DFT results

When trigonal MnZnSeTe (P3m1) is calculated with LDA (remark: not the ground state), the net spin moment is 1.2 μ_B/atom.
When rhombohedral Sn₃SiGe₄ (R3) (+1% equibiaxial strain in (0001)) is calculated with r2SCAN, the unit-cell parameter a is 10.39 Å, the c-axis length is 6.399 Å, the mass per unit volume is 5.617 g/cm3, the mean nearest-neighbor separation is 2.547 Å, the shortest center-to-vertex distance in the Si coordination polyhedron is 2.382 Å and the largest Si–ligand distance in the first coordination shell is 2.588 Å.